Computed values

Ca3Ag4Al7 [P-1], neutral Al vacancy (10-fold site), 28-atom cell, from the pure elements by SevenNet-0 (machine-learned potential) → energy of formation 1.04 eV
Pt3ZrTeSe7 [P3m1], neutral Zr interstitial, 36-atom cell, from the pure elements by HSE06+D3(BJ) (remark: doubtful: it includes the strain energy of another functional's geometry) → energy of formation -1.61 eV
Pd2Ni2GeSi [P4mm, #99], neutral Si-on-Pd antisite (next to 4 Ge, 4 Ni, 4 Pd and 1 Si), relative to the pure elements, supercell of 24 atoms by PET-MAD-S 1.6 (machine-learned potential) → energy of formation 2.34 eV
Nb3Te2 [I4/mmm, #139], neutral Nb monovacancy (9-fold site), tellurium-rich, 25 atoms/cell by r2SCAN+D3(BJ) → energy of formation 1.44 eV
silver orthoarsenate [P-1, #2], neutral Ag monovacancy (site 1 of 4), relative to the pure elements, supercell of 32 atoms by r²SCAN → energy of formation 0.86 eV
LiBaOH [P4/nmm, #129], neutral O monovacancy, relative to the pure elements, supercell of 32 atoms by HSE06 (remark: doubtful: it includes the strain energy of another functional's geometry) → energy of formation 6.48 eV
Pt2AgSe3 [P-3m1], neutral Se-on-Pt antisite (6-fold site), 36-atom cell, from the pure elements by PET-OMat-S (machine-learned potential) → energy of formation 1.07 eV
ZrPt6Zn5 [C2/m, #12], neutral Pt monovacancy (next to 4 Pt, 7 Zn and 1 Zr), relative to the pure elements, supercell of 36 atoms by HSE06 (remark: doubtful: it includes the strain energy of another functional's geometry) → energy of formation 2.06 eV
Ti6AuAs2 [P31m, #157], neutral Ti monovacancy (6-fold site), relative to the pure elements, supercell of 27 atoms by rev-vdW-DF2 (remark: doubtful: it includes the strain energy of another functional's geometry) → energy of formation 1.44 eV
Mg4Pt2Ag [R-3m, #166], neutral Ag monovacancy, relative to the pure elements, supercell of 28 atoms by HSE06 (remark: doubtful: it includes the strain energy of another functional's geometry) → energy of formation 0.68 eV
Co2Mn3O8 [C2/m], neutral Mn vacancy (site 1 of 2), 26-atom cell, from the pure elements by PBEsol (remark: doubtful) → energy of formation 3.87 eV
Nb2Ge [I4/mcm, #140], neutral Ge monovacancy, niobium-rich, 24 atoms/cell by PBEsol → energy of formation 1.60 eV
WMoSe4 [R3m], neutral W-on-Mo antisite, 24-atom cell, from the pure elements by rVV10 → energy of formation 0.39 eV
Sn3Ge4 [P-1, #2], neutral interstitial Sn, germanium-rich, 28 atoms/cell by r2SCAN+SOC (remark: doubtful: it includes the strain energy of another functional's geometry) → energy of formation 2.78 eV
Ti3Ag3S8 [R-3m, #166], neutral S monovacancy (next to 1 Ag and 3 Ti), relative to the pure elements, supercell of 28 atoms by PET-OMat-S (machine-learned potential) → energy of formation 2.11 eV
RbTe [Pbam], neutral Te vacancy, 32-atom cell, Te-rich by PBEsol → energy of formation 0.83 eV
zinc fluorotitanate [P-31c, #163], neutral Zn monovacancy, relative to the pure elements, supercell of 48 atoms by r²SCAN (remark: doubtful: it includes the strain energy of another functional's geometry) → energy of formation 10.17 eV
Mg2CdZn2O5 [R-3m, #166], neutral H interstitial, relative to the pure elements, supercell of 40 atoms by SCAN+rVV10 (remark: doubtful: it includes the strain energy of another functional's geometry) → energy of formation 2.21 eV
Zn6S3Se2Te [P3m1, #156], neutral S monovacancy (site 3 of 3), relative to the pure elements, supercell of 36 atoms by PBEsol+D3(BJ) (remark: doubtful: it includes the strain energy of another functional's geometry) → energy of formation 4.38 eV
Hg6SeTe5 [P2, #3], neutral Te monovacancy (site 1 of 3), relative to the pure elements, supercell of 24 atoms by HSE06 (remark: doubtful: it includes the strain energy of another functional's geometry) → energy of formation 1.00 eV
Zr3V2C5 [R-3m], neutral Zr vacancy (site 1 of 2), 40-atom cell, from the pure elements by r²SCAN → energy of formation 8.11 eV
ZrBi [P2_13, #198], neutral Bi-on-Zr antisite, zirconium-rich, 32 atoms/cell by r²SCAN → energy of formation 3.48 eV
ScTl2BiS4 [P2/m, #10], neutral Tl monovacancy (site 1 of 2), relative to the pure elements, supercell of 32 atoms by r²SCAN → energy of formation 1.32 eV
RhPdGa [I4mm, #107], neutral Rh-on-Ga antisite, relative to the pure elements, supercell of 27 atoms by HSE06 (remark: doubtful: it includes the strain energy of another functional's geometry) → energy of formation 2.57 eV